First-principles data

Task: estimate the G0W0 with the Bethe-Salpeter equation (from r²SCAN) result for SiO2 (space group I-42d).
Answer: theoretical optical energy gap from BSE on top of G0W0 8.51 eV, energy of the lowest-lying direct excitonic state at the G₀W₀+BSE level 8.51 eV and theoretical Eb of the optical-gap exciton 1.31 eV
In the lab, SiO2 (amorphous, fused silica) shows a band gap of 8.9 eV.